Computed values

Compound, Symmetry, System, Method, Remark, Calculated E_gap [eV], lab value
rhombohedral NaLiTa2O6, R3, "ε_[1-100] = +1.5%, uniaxial", DFT (PBEsol), "doubtful: the k-points may have missed a band edge, or a crossing of bands", 3.23, -
trigonal Cu2InScO4, P-3m1, -, HSEsol, -, 1.85, -
orthorhombic ZrHfSiGe, Pmm2, keeping the ZrTiSiGe lattice, DFT (PBE), -, 0.00, -
monoclinic SnSi5Ge6, C2, "ε_[010] = +2%, uniaxial", DFT (PBE), -, 0.36, -
monoclinic InGa3O6, Cm, -, PBE+D3(BJ), -, 1.58, (In0.25Ga0.75)2O3 (alloy): band gap = 4.55 eV (film)
trigonal BAlN2, P3m1, -, GW (G₀W₀@PBE), -, 5.55, -
monoclinic Ga3PAs2, Cm, ordered Cm structure, WC, -, 0.74, -
monoclinic VMo3S6Se2, Pm, -, optB86b-vdW, -, 0.00, -
tetragonal Mn3Co3Pt2, P4mm, ε_biax = -2% in the (001) plane, rVV10, not the ground state, 0.00, -
trigonal ZnMn3Te4, P-3m1, -, DFT (LDA), -, 0.00, -
Ag2CuIn, Pmm2, -, DFT (r2SCAN), -, 0.00, -
cubic BaMoO3, -, -, SCAN, -, 0.00, -
tetragonal LuOBiS2, P4/nmm, -, hybrid DFT (HSE06), "doubtful: the k-points may have missed a band edge, or a crossing of bands", 1.21, -
orthorhombic AlOCl, Pmmn, "ε_[100] = -2%, uniaxial", HSE06@PBE, -, 7.33, -
tetragonal CdGe2ZnO4, P4mm, at p = 3 GPa, rev-vdW-DF2, -, 0.00, -
BaPbF4, R-3m, on the lattice of SrPbF4, DFT (LDA), -, 4.27, -
Li2NbPO6, R3, on the lattice of Li2NbAsO6, HSE06@PBE, -, 4.60, -
hexagonal Ga2AsCl, P-6m2, keeping the Ga2PCl lattice, DFT (LDA), -, 0.00, -
trigonal Al2B4N3P3, P3m1, -, r2SCAN+rVV10, -, 0.00, -
tetragonal Sr2ZnN2, I4/mmm, ε_biax = +1% in the (100) plane, HSE06@PBE, -, 1.66, -
cubic CsMo2O6, Fd-3m, -, optB86b-vdW, -, 0.00, -
anatase TiO2, I41/amd, -, DFT (PBEsol), -, 2.07, band gap = 3.3 eV (anatase)
monoclinic Zr4PtZn, C2/m, ε_biax = -1% in the (001) plane, DFT (PBEsol), -, 0.00, -
cubic Fe4C, Pm-3m, keeping the Fe4N lattice, DFT (r2SCAN), -, 0.00, -
Al4Se3S, P3m1, -, r2SCAN+D4, -, 1.54, -
Heusler TiFe2Sn, -, strained +1.12% in shear between [001] and [110], DFT (PBE), -, 0.00, -
KScTi2O6, P4/mmm, -, GW (G₀W₀@PBE), -, 3.08, -
thortveitite-type In2Ge2O7, -, "ε_[010] = +1%, uniaxial", HSE06@PBE, -, 3.73, unstrained In2Ge2O7 (C2/m): band gap = 4.43 eV
4H-Si, P63/mmc, -, PBE0, -, 2.00, Si (phase not stated): band gap = 1.12 eV (near room temperature)
monoclinic ZrPtS4, P2/m, ε_biax = -1.5% in the (100) plane, LDA (VWN), -, 0.45, -
galena (PbS), Fm-3m, -, optB88-vdW, -, 0.65, band gap = 0.4 eV (bulk)
orthorhombic LaLuAl2O6, Imm2, -, DFT (PBE), -, 4.56, -